{"compound": "tetragonal SnHf5Sb2", "space_group": "#140", "system": "Mössbauer hyperfine parameters of 121Sb", "method": "r2SCAN", "Sb Mössbauer isomer shift with respect to InSb [mm/s]": 2.47, "quadrupolar coupling constant at the Sb nucleus [mm/s]": -6.85, "electric field gradient V_zz at Sb [×10²¹ V/m²]": 15.6, "quadrupole asymmetry parameter for antimony": 0.39}
{"compound": "tetragonal Pt9PdSb2", "space_group": "#123", "system": "Mössbauer hyperfine parameters of 121Sb", "method": "r2SCAN", "Sb Mössbauer isomer shift with respect to InSb [mm/s]": 0.62, "quadrupolar coupling constant at the Sb nucleus [mm/s]": 0.66, "electric field gradient V_zz at Sb [×10²¹ V/m²]": -1.50, "quadrupole asymmetry parameter for antimony": 0.00}